Computed values

| crystal | symmetry | functional | volume [Å³ per atom] |
|---|---|---|---|
| La2Ni3Ge | No. 187 | r²SCAN+SOC | 20.1 |